DFT results

1. K2LiTiAs2 [Ibam]: r2SCAN+rVV10 c-axis hole effective mass 3.7 m₀, hole mass along the b-axis 21 m₀
2. RuPdPt6 [P4/mmm]: r2SCAN meta-GGA average atomic basin volume of ruthenium from Bader analysis 13.0 Å³, average atomic basin volume of palladium from Bader analysis 13.7 Å³, average atomic basin volume of platinum from Bader analysis 15.7 Å³
3. tetragonal In2TeS4 [#87]: r2SCAN+rVV10 electron effective mass m* 0.33 m₀
4. CaCrO(AsO4) [P212121]: r2SCAN+U electron effective mass m_e* along the c direction 2.5 m₀, electron m* (∥ b) 2.7 m₀, electron effective mass m_e* along the a direction 9.3 m₀
5. monoclinic RbNaBeBr4 [#11]: r2SCAN+rVV10 average atomic basin volume of rubidium from Bader analysis 28.5 Å³, average atomic basin volume of sodium from Bader analysis 10.1 Å³, average atomic basin volume of beryllium from Bader analysis 2.1 Å³, average atomic basin volume of bromine from Bader analysis 40.2 Å³
6. monoclinic HfZrFe [#12]: r2SCAN meta-GGA ρλ along the worst axis 34.6 ×10⁻¹⁶ Ω m²
7. orthorhombic YMgAg [#62]: r2SCAN meta-GGA partial DOS of Y 4d states at E_F per eV and Y atom 1.11, partial DOS of Ag 4d states at E_F per eV and Ag atom 0.040
8. tetragonal Ta5MoMn4 [#123]: r2SCAN meta-GGA unscreened free-carrier plasma energy ħω_p 4.49 eV, unscreened plasma energy (minimum over polarisation directions) 3.54 eV, energy of the lowest-lying plasmon 22.72 eV, solar absorptance of an opaque sample 42 %, visible light transmittance of a 10 nm film 11 %, hyperbolic spectral bandwidth Δ(ħω) 0.00 eV
9. orthorhombic AgCuAs2Se4 [#42]: r2SCAN+rVV10 average atomic basin volume of silver from Bader analysis 19.1 Å³, average atomic basin volume of copper from Bader analysis 13.2 Å³, average atomic basin volume of arsenic from Bader analysis 19.0 Å³, average atomic basin volume of selenium from Bader analysis 23.6 Å³
10. ZnFe(PO4)2 [P21/m]: r2SCAN+U d(log moment)/d(log volume) 0.20, K 52.9 GPa
11. monoclinic Ba5Nb5O14 [#10]: r2SCAN meta-GGA minimum Nb–O interatomic distance 2.03 Å, minimum Ba–O interatomic distance 2.86 Å
12. monoclinic LaFeGe2O7 [#14]: r2SCAN+U elastic constant C44 54.5 GPa, elastic constant C55 53.0 GPa, elastic constant C66 51.2 GPa, elastic constant C15 11.0 GPa, elastic constant C25 -2.1 GPa, elastic constant C35 -27.0 GPa
13. monoclinic K2WBr4Cl2 [#12]: r2SCAN+U+rVV10 formation enthalpy -1.4 eV/atom
14. orthorhombic LuAlSi [#63]: r2SCAN meta-GGA zz component of the Lu electric-field-gradient tensor in its principal axis system -1.52 ×10²¹ V/m², Lu-site field-gradient asymmetry parameter 0.62, magnitude of e²qQ/h at the Lu site 129 MHz, highest zero-field quadrupole resonance frequency of the Lu nuclei 26.5 MHz, zz component of the Al electric-field-gradient tensor in its principal axis system -1.65 ×10²¹ V/m², Al-site field-gradient asymmetry parameter 0.37
15. monoclinic AgPtH2Cl8 [#12]: r2SCAN+rVV10 shifted to the HSE06 gap lowest photon energy with direct absorption coefficient α_dir ≥ 10 μm⁻¹ 1.59 eV, photovoltaic efficiency limit of a 0.5 μm film from direct optical transitions 28.3 %
16. Y2Zn2Al [Cmmm]: r2SCAN meta-GGA partial DOS of Y 4d states at E_F per eV and Y atom 1.22, partial DOS of Zn 3d states at E_F per eV and Zn atom 0.018, partial DOS of Al 3p states at E_F per eV and Al atom 0.48
17. Ba3H5Cl [Cmcm]: HSE06 hybrid DFT calculated band gap E_g 3.4 eV
18. tetragonal BaMg2PtAu [#107]: r2SCAN meta-GGA calculated band gap E_g 0.0 eV
19. orthorhombic Mn3Co [#63]: r2SCAN meta-GGA Drude plasma energy ħΩ_p 2.96 eV, Fermi velocity v_F (rms) 3.10 ×10⁵ m/s, product of electrical resistivity ρ and carrier mean free path λ 19.4 ×10⁻¹⁶ Ω m², plasma frequency along the direction where it is lowest 2.36 eV, Drude plasma energy (maximum over directions) 3.76 eV, product of bulk resistivity and mean free path (ρ_0λ) along the optimal axis 12.5 ×10⁻¹⁶ Ω m²
20. monoclinic YSb3O9 [#11]: r2SCAN meta-GGA E(VB) − E(VB−1) 0.00 eV
21. Rb2Ni3S4 [Fmmm]: r2SCAN meta-GGA E(VB) − E(VB−1) 0.13 eV
22. tetragonal RbLaSi(CN2)4 [#82]: HSE06 hybrid DFT calculated lowest direct bandgap 5.69 eV, calculated band gap including spin-orbit coupling 5.60 eV
23. orthorhombic AgSnIrS3 [#63]: r2SCAN meta-GGA bulk elastic modulus 79 GPa
24. La2Fe [Pnma]: r2SCAN meta-GGA zz component of the Fe electric-field-gradient tensor in its principal axis system -5.90 ×10²¹ V/m², Fe-site field-gradient asymmetry parameter 0.79